Si, substitutional Cu atom, total spin moment of 1 μB in the 0 charge state and 0 μB in the -1 charge state; HISS (remark: the spin is unsure; a lower electronic state was found; a real capture probably passes through an excited state; from an extrapolated curve; such barriers missed their lab check, and real ones can be far lower); classical thermal barrier for electron capture from the 1D configuration-coordinate model, starting charge state 0: 0.03 eV
monoclinic HfO2, As on the O site, O site, CN = 3 (Hf), d_avg = 2.08 Å, M = 0 μB (q = +5), 1 μB (q = +4), metastable at q = +4; DD-r²SCAN (remark: it has rearranged away from the named sites; one charge is never the lowest (negative U); the host also self-traps holes; such barriers missed their lab check, and real ones can be far lower); classical h⁺ capture barrier (CCD curve crossing, q_initial = +4): 0.13 eV
4H-SiC, Au interstitial, total magnetic moment 0 μB for q = +1 and 1 μB for q = 0, metastable configuration at q = +1; HISS (remark: one charge is never the lowest (negative U); from an extrapolated curve; such barriers missed their lab check, and real ones can be far lower); classical thermal barrier for electron capture from the 1D configuration-coordinate model, starting charge state +1: 0.14 eV
alpha-quartz SiO2, Au on the Si site, total spin moment of 2 μB in the +1 charge state and 1 μB in the 0 charge state; DD-r²SCAN (remark: from an extrapolated curve; such barriers missed their lab check, and real ones can be far lower); classical h⁺ capture barrier (CCD curve crossing, q_initial = 0): 0.37 eV
alpha-Al2O3 (space group R-3c), Ir on Al's site, net spin 1 μB at charge -3 and 0 μB at charge -4; r2SCAN meta-GGA (remark: one charge is never the lowest (negative U); an unsure charge correction; one vibration describes it poorly; such barriers missed their lab check, and real ones can be far lower); classical thermal barrier for electron capture from the 1D configuration-coordinate model, starting charge state -3: 0.05 eV; nonradiative electron capture barrier in the Marcus approximation, charge state -3 before capture: 0.01 eV; Marcus hole-capture barrier, q = -4: 1.95 eV
β-Si3N4 (space group P63/m), interstitial H, net spin 0 μB at charge +1 and 1 μB at charge 0, in a metastable form at charge 0; HSE06 hybrid DFT (remark: one charge is never the lowest (negative U); such barriers missed their lab check, and real ones can be far lower); classical h⁺ capture barrier (CCD curve crossing, q_initial = 0): 1.60 eV
InGaZnO4 (space group P2/m), Sn on In's site next to a vacancy of O, with its cations ordered, on the In site with 6 O neighbours at a mean 2.19 Å and the O site with 1 Ga + 3 In neighbours at a mean 2.15 Å, net spin 0 μB at charge +3 and 1 μB at charge +2, in a metastable form at charge +2; DD-r²SCAN (remark: one charge is never the lowest (negative U); the pair isn't bound at some charges; one vibration describes it poorly; such barriers missed their lab check, and real ones can be far lower); classical h⁺ capture barrier (CCD curve crossing, q_initial = +2): 1.33 eV
monoclinic ZrO2, Mo on the Zr site, total spin moment of 0 μB in the +2 charge state and 1 μB in the +1 charge state; HISS (remark: such barriers missed their lab check, and real ones can be far lower); classical thermal barrier for electron capture from the 1D configuration-coordinate model, starting charge state +2: 1.66 eV; nonradiative electron capture barrier in the Marcus approximation, charge state +2 before capture: 1.88 eV
cubic In2O3, Be on the In site, In site surrounded by 6 O atoms averaging 2.19 Å away, m_tot(q = 0) = 1 μB, m_tot(q = -1) = 0 μB; r2SCAN meta-GGA (remark: the same atoms are lower as another defect; such barriers missed their lab check, and real ones can be far lower); classical thermal barrier for electron capture from the 1D configuration-coordinate model, starting charge state 0: 0.01 eV
GaN, Mn on the Ga site, total spin moment of 4 μB in the 0 charge state and 5 μB in the -1 charge state; HSE06 hybrid DFT (remark: such barriers missed their lab check, and real ones can be far lower); classical thermal barrier for electron capture from the 1D configuration-coordinate model, starting charge state 0: 0.26 eV; nonradiative electron capture barrier in the Marcus approximation, charge state 0 before capture: 0.31 eV; Marcus hole-capture barrier, q = -1: 0.31 eV
beta-Ga2O3, vacant Ga site, Ga site, CN = 4 (O), d_avg = 1.84 Å, M = 1 μB (q = -2), 0 μB (q = -3), metastable at q = -3; r2SCAN meta-GGA (remark: one charge is never the lowest (negative U); such barriers missed their lab check, and real ones can be far lower); classical thermal barrier for electron capture from the 1D configuration-coordinate model, starting charge state -2: 0.03 eV; nonradiative electron capture barrier in the Marcus approximation, charge state -2 before capture: 0.08 eV
hexagonal La2O3, Zn on the La site, total spin moment of 3 μB in the +2 charge state and 2 μB in the +1 charge state; DD-r²SCAN (remark: the same atoms are lower as another defect; the spin is unsure; the host also self-traps holes; from an extrapolated curve; such barriers missed their lab check, and real ones can be far lower); classical h⁺ capture barrier (CCD curve crossing, q_initial = +1): 0.00 eV; Marcus hole-capture barrier, q = +1: 0.00 eV
AlN, H interstitial, total magnetic moment 0 μB for q = +1 and 1 μB for q = 0, metastable configuration at q = 0; HISS (remark: one charge is never the lowest (negative U); from an extrapolated curve; such barriers missed their lab check, and real ones can be far lower); classical thermal barrier for electron capture from the 1D configuration-coordinate model, starting charge state +1: 0.05 eV; nonradiative electron capture barrier in the Marcus approximation, charge state +1 before capture: 0.08 eV; Marcus hole-capture barrier, q = 0: 2.29 eV